Formula & System & Functional & Remark & Result \\
\hline
amorphous InGaZnO_x (In/Ga/Zn molar ratio 3/1/2) & Ga atom (bonded to 4 O; 3.09 Å from the defect) at an O vacancy (charge +2; the missing O was bonded to 2 In and 1 Ga; nearest metals In at 2.2 Å, In at 2.5 Å, Ga at 3.0 Å, Ga at 3.1 Å and In at 3.3 Å) & r2SCAN & such values missed their lab check; a learned potential made the glass; includes a lasting rearrangement of the glass & quadrupole coupling C_Q of ⁷¹Ga 10.5 MHz; field-gradient asymmetry η 0.61 \\
a-InGaZnO₄ (low density, 5.24 g/cc) & Ga atom (neighbours O at 1.89, 1.89, 1.97 and 2.01 Å; H at 1.62 Å; nearest metal Zn at 2.93 Å; 1.62 Å from the defect) at interstitial H (charge -1; as H on metal; nearest metals Ga at 1.6 Å, Zn at 2.4 Å, Zn at 2.4 Å, Zn at 2.8 Å and In at 3.0 Å) & r2SCAN & such values missed their lab check; a learned potential made the glass; usually not the lowest form at this charge & quadrupole coupling C_Q of ⁷¹Ga -22.2 MHz; field-gradient asymmetry η 0.61 \\
amorphous Ga2O3 & Ga atom (bonded to 5 O at 1.78 to 2.06 Å), defect-free, quenched sample 2 & r2SCAN & such values missed their lab check; a learned potential made the glass & quadrupole coupling C_Q of ⁷¹Ga -12.2 MHz; field-gradient asymmetry η 0.14 \\
amorphous In-Ga oxide (In:Ga = 1:2) & Ga atom (bonded to 6 O at 1.89 to 2.28 Å), defect-free, quenched sample 2 & HSE06 on r2SCAN geometries & such values missed their lab check; a learned potential made the glass; the sign means little, as η is near 1 & quadrupole coupling C_Q of ⁷¹Ga 13.5 MHz \\